Within DFT (r2SCAN), the Ru-P complex formed by replacing two Cu atoms with one Ru and one P in copper (Cu) in Fm-3m, no. 225 (108-site supercell, 2.33 Å apart, on lattice sites 2.53 Å apart, sharing 4 host neighbours) is found to have a shortest P-Cu distance of 2.50 Å and a displacement of P off the lattice site of 0.07 Å.